Computed values

## Ni₂RhIr₂ in C2/m
r2SCAN+rVV10 results
largest atom-resolved magnetic moment: 0.65 μ_B
net magnetization: 0.00 T
magnitude of the spin polarisation P at the Fermi energy: 0.00 %
energy by which FM order is favored over the best competing order: -5 meV per magnetic atom

## ordered Sn₀.₂₅Ge₀.₇₅B₃ in Imm2
r²SCAN results
compression modulus: 146 GPa

## ordered IrGa₀.₅Al₀.₅ in Fm-3m
r2SCAN+rVV10 results
compression modulus: 258 GPa

## Rb3O in P63/mcm, (11-20) surface
r2SCAN+rVV10 results
surface energy σ: 0.11 J m⁻²

## CoIrSb5As in C2/m
r²SCAN results
ΔH_f: -0.26 eV atom⁻¹

## cubic pyrochlore yttrium digermanate, temperature: 300
r²SCAN results
largest principal value of the r2SCAN BTE lattice thermal conductivity tensor at 300 K: 7.64 W/m-K
average lattice thermal conductivity κ_L at 300 K without isotope scattering (Boltzmann transport equation, r2SCAN): 7.67 W/m-K
relative weight of four-phonon processes in the scattering of heat-conducting phonons at 300 K (r2SCAN Boltzmann transport): 6.8 %
κ-weighted median phonon MFP (r2SCAN, BTE, 300 K): 51.2 nm
lattice thermal conductivity along the a axis at 300 K from the Boltzmann transport equation with r2SCAN: 7.64 W/m-K
b-axis κ_l at T = 300 K obtained by solving the BTE with the r²SCAN functional: 7.64 W/m-K

## LiBaSn in P6₃/mmc
r²SCAN results
largest atom-resolved magnetic moment: 0.21 μ_B
net magnetization: 0.09 T
magnitude of the spin polarisation P at the Fermi energy: 46 %

## YAl7N8 in P3m1
r²SCAN results
maximum thickness-extensional electromechanical coupling k_t²: 7.6 %
piezoelectric charge coefficient d_33 along the direction of its maximum: 6.5 pC/N
largest e_33 over all crystal orientations: 1.53 C/m²
largest thin-film transverse piezoelectric coefficient e31,f: 1.08 C/m²
maximum longitudinal piezoelectric voltage coefficient: 65.8 mV m/N
highest thin-film figure of merit for energy harvesting (e31,f²/ε): 12.5 GPa

## chalcopyrite-type LiPN₂
Slack's formula on r2SCAN's elastic constants results
lattice thermal conductivity estimated with the Slack equation at 300 K: 45.8 W/m-K

## Cs2Au2Cd in Immm
r2SCAN, from the optical spectrum results
free-carrier plasma frequency ω_p: 4.03 eV

## CsKSb in Pnma
Boltzmann equation in r2SCAN+rVV10 results
off-diagonal fraction κ_OD/κ_L at 300 K (BTE, r2SCAN): 25.93 %
κ_L,max/κ_L,min at 300 K (r2SCAN, BTE): 1.24
lattice contribution to the thermal conductivity along the least conducting axis at 300 K, calculated by solving the BTE with the r²SCAN functional: 0.38 W/m-K
mean relative spectral width of the phonon modes at 300 K from Boltzmann transport theory at the r²SCAN level: 4.62 %
average lattice thermal conductivity at 300 K (r2SCAN+rVV10): 0.43 W/m-K

## Li₂PtAl₃O₆ in R-3m
r²SCAN results
average volume per atom: 8.8 A^3/atom